DFT results

When Sn2Pd5Ag3Au2 [Cm, #8] is calculated with DFT-PBEsol (remark: doubtful), the excess enthalpy over a mechanical mixture of Amm2 AuAg4Sn and Amm2 AuPd4Sn is -13.40 meV atom⁻¹.
We ran MS-PBEl on Sn2PdAg7Au2 [Cm, #8] (remark: doubtful: it includes the strain energy of another functional's geometry) and found that its excess enthalpy over a mechanical mixture of Amm2 AuAg4Sn and Amm2 AuPd4Sn is -19.08 meV atom⁻¹.
When Sn2Pd7AgAu2 [Cm, #8] is calculated with MS-PBEl (remark: doubtful: it includes the strain energy of another functional's geometry), the excess enthalpy over a mechanical mixture of Amm2 AuAg4Sn and Amm2 AuPd4Sn is -13.64 meV atom⁻¹.